DFT results

At the r2SCAN on HSE06 geometries level, Cl on O's site next to interstitial O in monoclinic ZrO2 (space group P21/c) (charge -2, spin 1/2, on the O site with 3 Zr at a mean 2.09 Å, about C1 symmetry, nucleus: Zr with 7 O at 2.05 to 2.28 Å, 5.63 Å from the atom with the most spin) (remark: hardly checked against measurements for such a metal; much of the isotropic part may be the PAW potential's error; the isotropic part is numerically unsure by about 3 MHz; the orbital term is left out, and may be large; the isotropic part lacks core polarization; in a test radical the isotropic part was over 25% off the all-electron value) shows a ⁹¹Zr Fermi contact term A_iso of -4.91 MHz.